Calculated properties

r2SCAN meta-GGA predicts that a dilute Al solute in ZrFe4P2 [P42/mnm] (remark: it replaces Fe) has a dissolution enthalpy under solute-saturated conditions of 0.82 eV and a relaxation volume ΔV_rel of 0.5 Å³ per solute atom.
r2SCAN meta-GGA gives the dilute O_B defect in V2B3 [Cmcm] a dissolution enthalpy under solute-saturated conditions of 3.65 eV and a relaxation volume ΔV_rel of 2.7 Å³ per solute atom.
r2SCAN meta-GGA predicts that a dilute As solute in pyrite-type SiP2 [Pa-3] (remark: it replaces P) has a dissolution enthalpy under solute-saturated conditions of 0.37 eV and a relaxation volume ΔV_rel of 3.9 Å³ per solute atom.
r2SCAN meta-GGA gives Ru in dilute solid solution in SrMg4Sn2 [P4_2/mnm] (remark: it replaces Mg) a dissolution enthalpy under solute-saturated conditions of 1.39 eV and a relaxation volume ΔV_rel of -21.0 Å³ per solute atom.
r2SCAN meta-GGA predicts that Cu in dilute solid solution in L1₂-ordered Pt3Ag (remark: it replaces Ag) has a dissolution enthalpy under solute-saturated conditions of 0.02 eV and a relaxation volume ΔV_rel of -4.6 Å³ per solute atom.
r2SCAN meta-GGA predicts that La in dilute solid solution in orthorhombic NiSi [Pnma] (remark: it replaces Si) has a dissolution enthalpy under solute-saturated conditions of 4.29 eV and a relaxation volume ΔV_rel of 19.4 Å³ per solute atom.
r2SCAN meta-GGA predicts that a dilute Cr solute in Ru3IrO8 [Immm] (remark: it replaces Ru) has a dissolution enthalpy under solute-saturated conditions of 0.12 eV, a relaxation volume ΔV_rel of -2.3 Å³ per solute atom and an impurity moment μ_imp of 2.1 μB.
r2SCAN meta-GGA gives Ir in dilute solid solution in NbPd2 [Immm] (remark: it replaces Pd) a dissolution enthalpy under solute-saturated conditions of 0.26 eV and a relaxation volume ΔV_rel of -0.2 Å³ per solute atom.
r2SCAN meta-GGA predicts that Au in dilute solid solution in AlB2-type MnB2 (remark: it replaces B) has a dissolution enthalpy under solute-saturated conditions of 4.79 eV and a relaxation volume ΔV_rel of 18.5 Å³ per solute atom.
r2SCAN meta-GGA predicts that the dilute Sc_Ti defect in TiN has a dissolution enthalpy under solute-saturated conditions of 0.14 eV and a relaxation volume ΔV_rel of 3.2 Å³ per solute atom.
r2SCAN meta-GGA gives Si in dilute solid solution in Ti3TaN4 [Pm-3m] (remark: it replaces Ta) a dissolution enthalpy under solute-saturated conditions of 2.07 eV and a relaxation volume ΔV_rel of -6.4 Å³ per solute atom.
r2SCAN meta-GGA gives Mo in dilute solid solution in AlTi4N3 [P6_3/mmc] (remark: it replaces Ti) a dissolution enthalpy under solute-saturated conditions of 1.07 eV and a relaxation volume ΔV_rel of 0.0 Å³ per solute atom.
r2SCAN meta-GGA gives Ti in dilute solid solution in CsCl-type RuAl (remark: it replaces Al) a dissolution enthalpy under solute-saturated conditions of -0.04 eV, a relaxation volume ΔV_rel of 2.4 Å³ per solute atom and a maximum binding energy between the solute and a neighbouring vacancy of -0.16 eV.
r2SCAN meta-GGA predicts that Sn in dilute solid solution in Pd8Te [I4/mmm] (remark: it replaces Te) has a dissolution enthalpy under solute-saturated conditions of -0.10 eV and a relaxation volume ΔV_rel of -2.0 Å³ per solute atom.
r2SCAN meta-GGA gives Sc in dilute solid solution in FeAl [P4/mmm] (remark: it replaces Fe) a dissolution enthalpy under solute-saturated conditions of 2.04 eV, a relaxation volume ΔV_rel of 13.5 Å³ per solute atom and an impurity moment μ_imp of 0.2 μB.
r2SCAN meta-GGA predicts that Au in dilute solid solution in MnAl6 [Cmcm] (remark: it replaces Al) has a dissolution enthalpy under solute-saturated conditions of 1.03 eV and a relaxation volume ΔV_rel of 4.9 Å³ per solute atom.
r2SCAN meta-GGA predicts that P in dilute solid solution in tetragonal YC2 [I4/mmm] (remark: it replaces C) has a dissolution enthalpy under solute-saturated conditions of 3.28 eV, a relaxation volume ΔV_rel of 9.6 Å³ per solute atom and a maximum binding energy between the solute and a neighbouring vacancy of 3.38 eV.
r2SCAN meta-GGA gives a dilute Si solute in Sr3Ir4Ga4 [I-43m] (remark: it replaces Ga) a dissolution enthalpy under solute-saturated conditions of 0.26 eV and a relaxation volume ΔV_rel of -4.1 Å³ per solute atom.
r2SCAN meta-GGA predicts that Cu in dilute solid solution in Nb5GaSn2 [I4/mcm] (remark: it replaces Ga) has a dissolution enthalpy under solute-saturated conditions of 0.29 eV and a relaxation volume ΔV_rel of -2.1 Å³ per solute atom.
r2SCAN meta-GGA predicts that Mg in dilute solid solution in CaPtAl [Pnma] (remark: it replaces Al) has a dissolution enthalpy under solute-saturated conditions of 0.02 eV and a relaxation volume ΔV_rel of 5.2 Å³ per solute atom.
r2SCAN meta-GGA gives the dilute La_Ta defect in Ta2N [P-31m] a dissolution enthalpy under solute-saturated conditions of 3.15 eV and a relaxation volume ΔV_rel of 12.1 Å³ per solute atom.
r2SCAN meta-GGA predicts that Cu in dilute solid solution in D03 Ta3W [Fm-3m] (remark: it replaces Ta) has a dissolution enthalpy under solute-saturated conditions of 0.65 eV, a relaxation volume ΔV_rel of -4.9 Å³ per solute atom and a maximum binding energy between the solute and a neighbouring vacancy of 0.49 eV.
r2SCAN meta-GGA gives a dilute P solute in Sc4GeS2 [Cmcm] (remark: it replaces Ge) a dissolution enthalpy under solute-saturated conditions of 0.04 eV and a relaxation volume ΔV_rel of -4.1 Å³ per solute atom.
r2SCAN meta-GGA gives the dilute Ta_Hf defect in AlB2-type HfB2 a dissolution enthalpy under solute-saturated conditions of 0.04 eV and a relaxation volume ΔV_rel of -2.7 Å³ per solute atom.
r2SCAN meta-GGA gives Al in dilute solid solution in ErPdAs [Pnma] (remark: it replaces Er) a dissolution enthalpy under solute-saturated conditions of 2.41 eV and a relaxation volume ΔV_rel of -3.8 Å³ per solute atom.
r2SCAN meta-GGA gives Ni in dilute solid solution in B27-TiB (remark: it replaces B) a dissolution enthalpy under solute-saturated conditions of 1.61 eV and a relaxation volume ΔV_rel of 7.6 Å³ per solute atom.
r2SCAN meta-GGA gives Al in dilute solid solution in tetragonal W5Si3 (remark: it replaces Si) a dissolution enthalpy under solute-saturated conditions of 0.11 eV and a relaxation volume ΔV_rel of 2.2 Å³ per solute atom.
r2SCAN+rVV10 gives a dilute Ag solute in HgTe [F-43m] (remark: it replaces Hg) a dissolution enthalpy under solute-saturated conditions of 0.26 eV and a relaxation volume ΔV_rel of -11.3 Å³ per solute atom.
r2SCAN meta-GGA predicts that Rh in dilute solid solution in CoSn3 [Cmce] (remark: it replaces Co) has a dissolution enthalpy under solute-saturated conditions of -0.18 eV and a relaxation volume ΔV_rel of 2.3 Å³ per solute atom.
r2SCAN meta-GGA predicts that As in dilute solid solution in ordered NiGe0.5Si0.5 [P2_1/m] (remark: it replaces Si) has a dissolution enthalpy under solute-saturated conditions of 0.23 eV and a relaxation volume ΔV_rel of 3.7 Å³ per solute atom.
r2SCAN meta-GGA predicts that Ru in dilute solid solution in ε-Cu3Sn [Pmmn] (remark: it replaces Cu) has a dissolution enthalpy under solute-saturated conditions of 0.92 eV and a relaxation volume ΔV_rel of 1.7 Å³ per solute atom.
r2SCAN meta-GGA predicts that Al in dilute solid solution in CaGa4 [C2/m] (remark: it replaces Ga) has a dissolution enthalpy under solute-saturated conditions of 0.05 eV and a relaxation volume ΔV_rel of 0.2 Å³ per solute atom.